Calculated properties

gaseous GaH2(NHMe), name: dihydrido(methylamido)gallium; ωB97X-D3(BJ); distance from central Ga to ligand H 1.559 Å; R_Ga–N 1.813 Å; hydrogen–gallium–hydrogen angle 127 °; smallest H–Ga–N valence angle 116 °; ∠(H–Ga–N)_max 117 °
gaseous GaH3(NHMe2); PBE0-D3(BJ); Ga-H bond length (central atom to ligand) 1.569 Å; Ga-N bond length (central atom to ligand) 2.127 Å; partial charge on the central Ga from IAO population analysis 0.27 e; Bader charge of the central Ga atom 1.20 e
gaseous [GaH2(OEt)]2; PBE0-D3(BJ); Ga-H bond length (central atom to ligand) 1.551 Å; Ga-O bond length (central atom to ligand) 1.948 Å; partial charge on the central Ga from IAO population analysis 0.68 e; Bader charge of the central Ga atom 1.46 e; distance between the two central atoms 2.939 Å
gaseous GaH3(NH2Me); PBE0-D3(BJ); Ga-H bond length (central atom to ligand) 1.568 Å; Ga-N bond length (central atom to ligand) 2.131 Å; partial charge on the central Ga from IAO population analysis 0.28 e; Bader charge of the central Ga atom 1.20 e
gaseous GaH(NMe2)⁺, singlet, cation of: (dimethylamido)hydridogallium; ωB97X-D3(BJ); distance from central Ga to ligand H 1.509 Å; R_Ga–N 1.739 Å; θ_H-Ga-N 180 °
gaseous GaHCl, name: chlorohydridogallium; ωB97X-D3(BJ); R_Ga–H 1.595 Å; R_Ga–Cl 2.162 Å; θ_Cl-Ga-H 116 °
gaseous GaH(OMe), name: hydrido(methoxo)gallium; ωB97X-D3(BJ); distance from central Ga to ligand H 1.595 Å; R_Ga–O 1.790 Å; θ_H-Ga-O 113 °
gaseous GaH2(NEt2)⁺, doublet, cation of: (diethylamido)dihydridogallium; ωB97X-D3(BJ); distance from central Ga to ligand H 1.540 Å; R_Ga–N 1.988 Å; hydrogen–gallium–hydrogen angle 142 °; θ_H-Ga-N 109 °